Computed values

YPa2O6 (Immm, #71) / DFT (r2SCAN) / shortest Pa–O distance 2.29 Å / shortest Y–O distance 2.37 Å
MgTi2S4 (C2) / DFT (r2SCAN) / shortest Ti–S distance 2.42 Å / shortest Mg–S distance 2.50 Å
CaAuGa2 (Cmcm, #63) / DFT (r2SCAN) / NN Ga–Ga separation 2.62 Å / shortest Au–Ga distance 2.72 Å / shortest Ca–Au distance 3.01 Å
Rb2Hg2PdBr4Cl4 (C2/m) / r²SCAN+rVV10 / shortest Pd–Cl distance 2.32 Å / shortest Hg–Br distance 2.47 Å / shortest Rb–Cl distance 3.34 Å
Sr3BiMnO6 (P21/c, #14) / r²SCAN+U / shortest Mn–O distance 1.87 Å / shortest Bi–O distance 2.09 Å / shortest Sr–O distance 2.34 Å
La2MgSiO6 (R-3, #148) / DFT (r2SCAN) / shortest Si–O distance 1.80 Å / shortest Mg–O distance 2.03 Å / shortest La–O distance 2.51 Å
NiPt9Al2 (P4/mmm, #123) / DFT (r2SCAN) / shortest Pt–Al distance 2.73 Å / shortest Ni–Pt distance 2.74 Å / NN Pt–Pt separation 2.74 Å
Tl2ZrBr5F (I4mm, #107) / r²SCAN+rVV10 / shortest Zr–F distance 1.94 Å / shortest Zr–Br distance 2.62 Å / shortest Tl–Br distance 3.56 Å
CaNiBi2 (P4/nmm, #129) / r²SCAN+rVV10 / shortest Ni–Bi distance 2.62 Å / NN Bi–Bi separation 3.19 Å / shortest Ca–Ni distance 3.22 Å
Ca2NiCu4Ga3 (P-4m2, #115) / DFT (r2SCAN) / shortest Cu–Ga distance 2.43 Å / shortest Ni–Cu distance 2.43 Å / shortest Ca–Cu distance 3.07 Å
Ag8GeTe6 (P1, #1) / r²SCAN+rVV10 / shortest Ge–Te distance 2.55 Å / shortest Ag–Te distance 2.76 Å / NN Ag–Ag separation 2.77 Å
ZrPd5Pt2 (Pbam, #55) / DFT (r2SCAN) / shortest Zr–Pd distance 2.77 Å / shortest Pd–Pt distance 2.79 Å
KTl2UBr6 (R3) / r²SCAN+U / shortest U–Br distance 2.92 Å / shortest K–Br distance 3.22 Å / shortest Tl–Br distance 3.32 Å
FeNi4Zn (C2/m, #12) / DFT (r2SCAN) / NN Ni–Ni separation 2.44 Å / shortest Fe–Ni distance 2.47 Å / shortest Ni–Zn distance 2.51 Å
RbNi2F6 (Fd-3m, #227) / r²SCAN+U / shortest Ni–F distance 1.92 Å / shortest Rb–F distance 3.06 Å
Sc2CoIr (Fm-3m) / DFT (r2SCAN) / shortest Sc–Co distance 2.76 Å / shortest Sc–Ir distance 2.76 Å
TiFe4Ni15 (P4/mmm) / DFT (r2SCAN) / shortest Fe–Ni distance 2.48 Å / NN Ni–Ni separation 2.48 Å / shortest Ti–Ni distance 2.49 Å
LaIr3Si2 (Imma, #74) / DFT (r2SCAN) / shortest Ir–Si distance 2.43 Å / shortest La–Ir distance 3.18 Å
SrNpO4 (C2/m, #12) / DFT (r2SCAN) / shortest Np–O distance 1.96 Å / shortest Sr–O distance 2.50 Å
Sc2NiSe (Cmcm, #63) / DFT (r2SCAN) / NN Ni–Ni separation 2.49 Å / shortest Sc–Ni distance 2.62 Å / shortest Sc–Se distance 2.73 Å
ordered Hg1.5Cd1.5SbBr3 (P-3m1, #164) / r²SCAN+rVV10 / shortest Hg–Sb distance 2.67 Å / shortest Cd–Br distance 2.70 Å
PuO3 (Pm-3m, #221) / r²SCAN+U / shortest Pu–O distance 2.05 Å
Na2AgYCl6 (R3, #146) / r²SCAN+rVV10 / shortest Y–Cl distance 2.62 Å / shortest Ag–Cl distance 2.67 Å / shortest Na–Cl distance 2.72 Å
KPuTiO5 (C2/c, #15) / DFT (r2SCAN) / shortest Ti–O distance 1.81 Å / shortest Pu–O distance 2.07 Å / shortest K–O distance 2.60 Å
PdRh2Te6 (C2/m, #12) / r²SCAN+rVV10 / shortest Rh–Te distance 2.61 Å / shortest Pd–Te distance 2.69 Å
BaAu3Ga4 (P4/mmm, #123) / DFT (r2SCAN) / shortest Au–Ga distance 2.64 Å / shortest Ba–Au distance 3.51 Å
BaPd2In4 (Pnma, #62) / DFT (r2SCAN) / shortest Pd–In distance 2.69 Å / shortest Ba–In distance 3.58 Å
NbGaAl2 (I-4m2) / DFT (r2SCAN) / shortest Ga–Al distance 2.69 Å / shortest Nb–Al distance 2.69 Å
MgCoZn (Imma, #74) / DFT (r2SCAN) / NN Co–Co separation 2.46 Å / shortest Co–Zn distance 2.48 Å / shortest Mg–Co distance 2.84 Å
Gd5Si3C (P63/mcm, #193) / DFT (r2SCAN) / shortest Gd–C distance 2.50 Å / shortest Gd–Si distance 3.05 Å
Sr2YCu2CoO7 (Fmmm, #69) / r²SCAN+U / shortest Co–O distance 1.82 Å / shortest Cu–O distance 1.91 Å / shortest Sr–O distance 2.37 Å / shortest Y–O distance 2.38 Å
NbVSb4 (Cm, #8) / DFT (r2SCAN) / shortest V–Sb distance 2.74 Å / NN Sb–Sb separation 2.81 Å / shortest Nb–Sb distance 2.84 Å